First-principles data

Formula; Space group; System; Method; Remark; Result
Ag5Mg3; C2/m; -; PET-OMAD-S (machine-learned potential); without LO-TO splitting; highest zone-center phonon 276 cm-1
MgMnTeO6; P312; at 2 GPa; DFT (PBEsol); not the ground state; electron effective mass 0.82 m_e